{"compound": "C8H4O6U", "space_group": "#15", "method": "r²SCAN+rVV10", "average partial charge on uranium by Bader partitioning [e]": 3.11, "average partial charge on hydrogen by Bader partitioning [e]": 0.10, "average partial charge on carbon by Bader partitioning [e]": 0.41, "average partial charge on oxygen by Bader partitioning [e]": -1.14}
{"compound": "Zn4(P2S6)3", "space_group": "#12", "method": "r²SCAN+rVV10", "average partial charge on zinc by Bader partitioning [e]": 0.95, "average partial charge on phosphorus by Bader partitioning [e]": 1.50, "average partial charge on sulfur by Bader partitioning [e]": -0.71}
{"compound": "cubic perovskite LiEuH3", "method": "r2SCAN", "average partial charge on lithium by Bader partitioning [e]": 0.85, "average partial charge on europium by Bader partitioning [e]": 1.39, "average partial charge on hydrogen by Bader partitioning [e]": -0.75}
{"compound": "Sr2Ni2Cu", "space_group": "#166", "method": "r²SCAN+rVV10", "average partial charge on strontium by Bader partitioning [e]": 0.84, "average partial charge on nickel by Bader partitioning [e]": -0.62, "average partial charge on copper by Bader partitioning [e]": -0.44}
{"compound": "BaAu2BiSb", "space_group": "P21/m", "method": "r²SCAN+rVV10", "average partial charge on barium by Bader partitioning [e]": 1.33, "average partial charge on gold by Bader partitioning [e]": -0.74, "average partial charge on bismuth by Bader partitioning [e]": 0.10, "average partial charge on antimony by Bader partitioning [e]": 0.05}
{"compound": "LiBiS2", "space_group": "R-3m", "method": "r2SCAN", "average partial charge on lithium by Bader partitioning [e]": 0.91, "average partial charge on bismuth by Bader partitioning [e]": 1.37, "average partial charge on sulfur by Bader partitioning [e]": -1.14}
{"compound": "Rh6IrZn", "space_group": "#12", "method": "r2SCAN", "average partial charge on rhodium by Bader partitioning [e]": -0.06, "average partial charge on iridium by Bader partitioning [e]": -0.15, "average partial charge on zinc by Bader partitioning [e]": 0.49}
{"compound": "La4Ag3Au2", "space_group": "#164", "method": "r2SCAN", "average partial charge on lanthanum by Bader partitioning [e]": 1.33, "average partial charge on silver by Bader partitioning [e]": -0.80, "average partial charge on gold by Bader partitioning [e]": -1.47}
{"compound": "Y6ZnTe5", "space_group": "#12", "method": "r²SCAN+rVV10", "average partial charge on yttrium by Bader partitioning [e]": 1.65, "average partial charge on zinc by Bader partitioning [e]": -2.34, "average partial charge on tellurium by Bader partitioning [e]": -1.51}
{"compound": "RbBaUO4", "space_group": "#107", "method": "r²SCAN+U", "average partial charge on rubidium by Bader partitioning [e]": 0.83, "average partial charge on barium by Bader partitioning [e]": 1.59, "average partial charge on uranium by Bader partitioning [e]": 2.76, "average partial charge on oxygen by Bader partitioning [e]": -1.29}
{"compound": "P", "space_group": "#164", "method": "r²SCAN+rVV10", "average partial charge on phosphorus by Bader partitioning [e]": 0.00}
{"compound": "Y2Mn3RuGe4", "space_group": "#115", "method": "r2SCAN", "average partial charge on yttrium by Bader partitioning [e]": 1.71, "average partial charge on manganese by Bader partitioning [e]": 0.44, "average partial charge on ruthenium by Bader partitioning [e]": -0.78, "average partial charge on germanium by Bader partitioning [e]": -0.99}